Q: What does HSE06 hybrid DFT give for Mg8Sn2Se5STe4 (space group Pm) (remark: doubtful: it includes the strain energy of another functional's geometry)?
A: The energy of mixing from Mg4SnS3Te2 and Mg4SnSe3Te2 in the R3m structure is 1.040 meV/atom.

Task: estimate the HSE06 hybrid DFT result for monoclinic Mg4SnSeS2Te2 (space group No. 6) (remark: doubtful: it includes the strain energy of another functional's geometry).
Answer: energy of mixing from Mg4SnS3Te2 and Mg4SnSe3Te2 in the R3m structure 1.067 meV/atom